Computed values

Formula	Symmetry	System	Theory	Remark	Result
TiAlCu3	R-3m, #166	R-3m order with 37% unlike pairs	BEEF-vdW	-	density of states within about 0.4 eV of the Fermi energy 0.585 states/eV per atom
niobium disulphide	P63/mmc, #194	-	HSE06+D3(BJ)	-	density of states within about 0.4 eV of the Fermi energy 0.480 states/eV per atom
Ir2ZnAl	P4/mmm, #123	-	GAM	doubtful	density of states within about 0.4 eV of the Fermi energy 0.324 states/eV per atom
Pd2Ni	I4/mmm, #139	spins alternating (110) planes	HSE	doubtful: the run may have ended in a false, metastable or unconverged electronic or spin state	density of states within about 0.4 eV of the Fermi energy 0.398 states/eV per atom; max. atomic spin moment m_s 1.379 μ_B